Simulation summary

With r2SCAN+rVV10, we obtain for SrCr2O3 [No. 65] a crystal density of 4.98 g/cm^3, an energy relative to competing phases of 115 meV/atom and an energy of cohesion of 5.34 eV/atom.

Calculations on Nb2Ru3SnGe [No. 160] with DFT (r2SCAN) yield a formation enthalpy of -0.40 eV/atom.

With DFT (r2SCAN), we obtain for HfOs2B [No. 62] a V/N of 13.3 Å3/atom.

With r2SCAN+rVV10, we obtain for CsCrICl2 [No. 62] a crystal density of 3.90 g/cm^3, an energy relative to competing phases of 9 meV/atom and an energy of cohesion of 3.33 eV/atom.

With HSEsol, we obtain for K5NaS3 [No. 119] a calculated direct gap Eg^dir of 3.28 eV, a crystal density of 1.86 g/cm^3 and an energy relative to competing phases of 33 meV/atom.

With r2SCAN+rVV10, we obtain for AgCdUCl6 [P-1] a V/N of 22.7 Å3/atom.

With DFT-PBE, we obtain for LiBe2BO4 [No. 31] a magnetic moment of 0.00 μB per atom.

With r2SCAN+U, we obtain for diiron trioxide [No. 36] a net magnetisation per magnetic atom with non-collinear spins allowed of 0.00 μB.

With DFT (r2SCAN), we obtain for diiron triselenide [No. 36] a V/N of 24.5 Å3/atom.

Calculations on Nb2Co3Ga [No. 194] with DFT (r2SCAN) yield a crystal density of 8.72 g/cm^3, an energy relative to competing phases of 55 meV/atom, an energy of cohesion of 5.20 eV/atom and a DOS(EF) of 0.70 per eV per atom.

With hybrid DFT (HSE06), we obtain for LuAlCl6 [No. 34] a calculated direct gap Eg^dir of 5.65 eV.

Calculations on CsMgH3 [No. 59] with DFT (r2SCAN) yield a V/N of 17.3 Å3/atom.

With hybrid DFT (HSE06), we obtain for CuAsSe [No. 36] a calculated Eg of 0.33 eV.